r2SCAN+U gives Mg₂FeO₄ (space group #227) an average Mg Bader charge of 1.75 e, an average Fe Bader charge of 1.89 e and an average O Bader charge of -1.35 e.

r2SCAN+U gives NiHfF6 (space group R-3) an average Ni Bader charge of 1.55 e, an average Hf Bader charge of 2.94 e and an average F Bader charge of -0.75 e.

r2SCAN+rVV10 predicts that C₁₀H₁₆Br₃HgN (space group #2) has an average N Bader charge of -1.03 e, an average H Bader charge of 0.07 e, an average Hg Bader charge of 0.68 e, an average C Bader charge of 0.06 e and an average Br Bader charge of -0.49 e.

r2SCAN gives NiCu₄Ga (space group #12) an average Ni Bader charge of -0.14 e, an average Cu Bader charge of -0.04 e and an average Ga Bader charge of 0.30 e.

r2SCAN+U+rVV10 gives Na₅TiCl₈ (space group #65) an average Na Bader charge of 0.88 e, an average Ti Bader charge of 1.93 e and an average Cl Bader charge of -0.79 e.

r2SCAN predicts that Sc₂ZrRu₅Si₂ (space group #127) has an average Sc Bader charge of 1.64 e, an average Zr Bader charge of 1.50 e, an average Ru Bader charge of -1.24 e and an average Si Bader charge of 0.71 e.

r2SCAN predicts that AgCrZrS4 (space group Cm) has an average Ag Bader charge of 0.54 e, an average Cr Bader charge of 1.40 e, an average Zr Bader charge of 2.18 e and an average S Bader charge of -1.03 e.

r2SCAN predicts that Ti5Ga6 (space group Immm) has an average Ti Bader charge of 0.97 e and an average Ga Bader charge of -0.81 e.

r2SCAN gives TaRh₂Pt₆ (space group #136) an average Ta Bader charge of 1.85 e, an average Rh Bader charge of 0.00 e and an average Pt Bader charge of -0.31 e.

r2SCAN gives Ag₅SeO₆ (space group #12) an average Ag Bader charge of 0.71 e, an average Se Bader charge of 2.73 e and an average O Bader charge of -1.04 e.

r2SCAN+U predicts that LaMn3Cr4O12 (space group Im-3) has an average La Bader charge of 2.14 e, an average Mn Bader charge of 1.81 e, an average Cr Bader charge of 1.88 e and an average O Bader charge of -1.26 e.

r2SCAN+rVV10 predicts that CaPS₄ (space group #2) has an average Ca Bader charge of 1.54 e, an average P Bader charge of 1.60 e and an average S Bader charge of -0.79 e.